Task: estimate the HSE06//r2SCAN+rVV10 result for F-covered Si(111) at 15.6 F atoms/nm², starting from the clean (2×2) reconstruction with adatoms and rest atoms (lateral cell area of 1.53 nm²) (remark: a rebuilt layer, which a real surface needn't reach; r2SCAN+rVV10 missed its lab check on level shifts).
Answer: VBM of the upper half of the slab vs. vacuum -7.22 eV and E_CBM − E_vac for the slab's top half -5.24 eV

Q: What does HSE06//r2SCAN+rVV10 give for F/H-terminated GaN(10-10) (F on every top Ga, H on every top N) with 2.0 HF nm⁻² adsorbed (lateral cell area of 0.99 nm²)?
A: The VBM of the upper half of the slab vs. vacuum is -8.82 eV and the E_CBM − E_vac for the slab's top half is -4.97 eV.